Computed values

1. TiSi2 (space group Fddd), S migration by the interstitial mechanism, at rest S takes a site of Si and pushes that atom out, with a the shortest axis and c the longest, in the slowest direction, along [100]: RPBE + harmonic transition-state theory on rescaled r2SCAN geometries and vibrations (remark: not checked against measurements; most of the impurity would be trapped at vacancies, so a measured diffusivity would be lower) log10 of the diffusivity in m²/s (100 °C) -21.6, log10 of the diffusivity in m²/s (400 °C) -15.0, log10 of the diffusivity in m²/s (800 °C) -11.9, activation energy of diffusion (Arrhenius slope at 400 °C) 1.10 eV, log10 of the diffusion prefactor D0 in m²/s (400 °C) -6.8
2. non-crystalline Sc₂O₃, reaction Sc-O + H2O → Sc-OH + H-O of one molecule with one Sc-O bond, saddle-point configuration, one Sc–O bond (2.02 Å) picked for low saddle-point energy, attacked Sc bound to 6 O, leaving O shared by 3 Sc, angles of 98° and 123° with this bond: r2SCAN+rVV10 (remark: a learned potential made the glass; other bonds change too; the attacked bond doesn't fully break) Bader charge of the attacked Sc 2.07 e, Bader charge of the leaving O -1.34 e, Bader charge of the molecule's O -1.36 e, Bader charge of the transferred H 0.63 e